According to DFT (r2SCAN), a (001) slab of BeCdZn$_{2}$P$_{4}$ (space group P2$_{1}$, monoclinic) has an ionisation energy of 4.63 eV.
At the DFT (r2SCAN) level, a (211) slab of CaCoH$_{3}$ (space group Pm-3m, cubic) shows an ionisation energy of 3.69 eV.
According to r²SCAN+rVV10, a (100) slab of As$_{2}$Se$_{2}$O$_{7}$ (space group Imm2, orthorhombic) has an ionisation energy of 5.64 eV.
According to DFT (r2SCAN), a (101) slab of HgGaAlGeP$_{4}$ (space group P2$_{1}$, monoclinic) has an ionisation energy of 5.45 eV.
At the r²SCAN+rVV10 level, a (0001) slab of Ca$_{4}$SnTe$_{5}$ (space group R-3m, rhombohedral) shows an ionisation energy of 4.94 eV.
According to DFT (r2SCAN), a (100) slab of ScGaTi$_{2}$Ta$_{2}$O$_{12}$ (space group Cmm2, orthorhombic) has an ionisation energy of 7.78 eV.
According to DFT (r2SCAN), a (100) slab of Lu$_{2}$O$_{3}$ (space group Pbcn, orthorhombic) has an ionisation energy of 4.75 eV.
According to DFT (r2SCAN), a (10-10) slab of SrFe$_{4}$O$_{7}$ (space group P-31c, trigonal) has an ionisation energy of 5.29 eV.
At the r²SCAN+rVV10 level, a (001) slab of LuSbS$_{3}$ (space group Pnma, orthorhombic) shows an ionisation energy of 6.17 eV.
According to DFT (r2SCAN), a (100) slab of ZnGaAs$_{3}$ (space group Pnn2, orthorhombic) has an ionisation energy of 4.87 eV.
At the r²SCAN+rVV10 level, a (001) slab of Mg$_{2}$HgTe$_{3}$ (space group I-4m2, tetragonal) shows an ionisation energy of 5.73 eV.
According to r²SCAN+rVV10, a (010) slab of Cs$_{4}$CdPdTe$_{4}$ (space group Ibam, orthorhombic) has an ionisation energy of 2.96 eV.
According to DFT (r2SCAN), a (11-20) slab of WSb$_{6}$O$_{12}$ (space group R-3, rhombohedral) has an ionisation energy of 5.88 eV.
At the DFT (r2SCAN) level, a (001) slab of SnBrF (space group Pnma, orthorhombic) shows an ionisation energy of 6.59 eV.
According to r²SCAN+rVV10, a (01-12) slab of delafossite CuTaN$_{2}$ (space group R-3m, rhombohedral) has an ionisation energy of 5.05 eV.
At the r²SCAN+rVV10 level, a (110) slab of (SF$_{3}$)(BF$_{4}$) (space group I-42m, tetragonal) shows an ionisation energy of 9.39 eV.
According to DFT (r2SCAN), a (110) slab of ZrSn$_{2}$O$_{6}$ (space group P4$_{2}$/mnm, tetragonal) has an ionisation energy of 7.35 eV.
According to DFT (r2SCAN), a (001) slab of Ga$_{2}$Nb$_{4}$O$_{13}$ (space group C2/m, monoclinic) has an ionisation energy of 7.11 eV.
According to r²SCAN+rVV10, the (100) surface of RuAsSe (space group P21/c) has an ionisation energy of 5.44 eV.
According to r²SCAN+rVV10, a (100) slab of Sn$_{3}$TeSe$_{2}$ (space group Pnma, orthorhombic) has an ionisation energy of 4.55 eV.
According to DFT (r2SCAN), a (102) slab of ZnBeS$_{2}$ (space group I-42d, tetragonal) has an ionisation energy of 6.56 eV.
According to DFT (r2SCAN), a (011) slab of Na$_{4}$SnO$_{4}$ (space group P-1, triclinic) has an ionisation energy of 4.78 eV.
According to DFT (r2SCAN), a (113) slab of Be$_{7}$SiN$_{6}$ (space group P4$_{2}$/nnm, tetragonal) has an ionisation energy of 4.81 eV.
At the DFT (r2SCAN) level, a (110) slab of beta-Lu$_{2}$Si$_{2}$O$_{7}$ shows an ionisation energy of 6.84 eV.
According to r²SCAN+U, a (101) slab of Mg$_{4}$VO$_{5}$ (space group C2/m, monoclinic) has an ionisation energy of 2.44 eV.
At the DFT-PBEsol level, a (100) slab of Cs$_{2}$Co$_{2}$PtTe$_{6}$ (space group P2$_{1}$/c, monoclinic) (spin-restricted) shows an ionisation energy of 1.04 eV.
At the r²SCAN+rVV10 level, the (001) surface of InGa3S4 (space group Cmce) shows an ionisation energy of 6.25 eV.
At the DFT (r2SCAN) level, a (100) slab of MgBeSiO$_{4}$ (space group Pnma, orthorhombic) shows an ionisation energy of 7.58 eV.
At the DFT (r2SCAN) level, a (131) slab of Mg$_{6}$SeS$_{5}$ (space group C2/m, monoclinic) shows an ionisation energy of 5.72 eV.
At the r²SCAN+rVV10 level, a (100) slab of Sn$_{3}$SeS$_{2}$ (space group Pnma, orthorhombic) shows an ionisation energy of 4.63 eV.
At the r²SCAN+rVV10 level, a (10-1) slab of OF (space group C2/c, monoclinic) shows an ionisation energy of 9.54 eV.
At the DFT (r2SCAN) level, a (001) slab of KFeS$_{2}$ (space group Pbca, orthorhombic) shows an ionisation energy of 5.03 eV.